amorphous As19Te81 | r2SCAN+rVV10 (remark: a learned potential made the glass; this method failed its lab check; its conductivities tend to be low) | κ_AF(100 K) 0.128 W/(m K) | κ_AF(150 K) 0.132 W/(m K) | κ_AF(200 K) 0.133 W/(m K) | κ_AF(250 K) 0.134 W/(m K) | κ_AF(400 K) 0.135 W/(m K) | κ_AF(500 K) 0.135 W/(m K)